First-principles data

Fe3Ni [P4/mmm] / PBEsol / formation energy per atom 0.05 eV atom⁻¹
monoclinic CrRbSe2 [C2/c] / PBEsol / atomic volume 28.5 Å³ per atom
tetragonal O9Pb2SnZr3 [P4/mmm], same cell size and shape as Pb2SnTi3O9 / r2SCAN+rVV10 / computed smallest valence-to-conduction band gap at the same k-point 2.404 eV
rhombohedral Al3AsIn2P4 [R3m], (0001)-plane biaxial strain: +1.6% / MACE-MPA-0 (machine-learned potential) / strain energy 5.980 meV atom⁻¹ / average in-plane stress (tensile positive) 2.506 GPa
rhombohedral AlCo4Hf3 [R-3m] / r²SCAN / B0 164 GPa
monoclinic C4H10F4GeS2 [P21/c] / HSE06+D3(BJ) (remark: without LO-TO splitting) / maximum zone-center phonon frequency (no LO-TO splitting) 3218 1/cm
monoclinic C5H4Cl2OS2 [C2/c], same cell size and shape as C5H4Br2OS2 / SevenNet-0+D3(BJ) (machine-learned potential) / B0 9 GPa
monoclinic Hg5S3Se2 [Cm], +2.4% [010] uniaxial strain, lateral dimensions fixed / mBJ / computed smallest valence-to-conduction band gap at the same k-point 0.337 eV
orthorhombic As2NbTa [Imm2], (001)-plane biaxial strain: -1.2% / vdW-DF2 / atomic volume 18.9 Å³ per atom
CBr3F3Ge [C2/m] / HSEsol / CBM effective mass 1.80 m_e
cubic CoMn [Pm-3m], +3% [001] uniaxial strain / MS1 / magnetization M 2.04 μ_B/atom
AlN3Ti4 MAX phase, (10-10)-plane biaxial strain: +1% / r2SCAN+D3(BJ) / strain energy 3.169 meV atom⁻¹ / average in-plane stress (tensile positive) 4.545 GPa